DFT results

crystal & system & method & remark & Fermi level above the 4H-SiC VBM at which charge states +2 and +1 have equal formation energy [eV] & Fermi level above the 4H-SiC VBM at which charge states +1 and 0 have equal formation energy [eV] & Fermi level above the 4H-SiC VBM at which charge states 0 and -1 have equal formation energy [eV] \\
\hline
vacancy on the Si site near the SiO$_2$-on-4H-SiC(11$\bar{2}$0) interface & on the 4H-SiC side, 6.8 Å from interface 1, site with 4 C nearest neighbors & r²SCAN & one site in one model; the defect moves or rebonds away from this site; the same calculation in HSE06 missed its lab check & 0.82 & 1.73 & 1.21 \\
a Si vacancy near the interface of Al2O3 on 4H-SiC(0001) & 5.9 Å into the 4H-SiC from interface 1, the Si face, (0001), of 4H-SiC against Al2O3, at a site bonded to 4 C & TASK & one site in one model; the defect moves or rebonds away from this site; the same calculation in HSE06 missed its lab check & 1.06 & 1.82 & 0.98 \\